[r2SCAN] monoclinic LiNiF4 (P2_1/c), element: Li: theoretical Eg of the Li-free host = 0.00 eV
[mBJ] tetragonal LiCaBi (P4/nmm): theoretical Eg^dir − Eg (mBJ) = 0.02 eV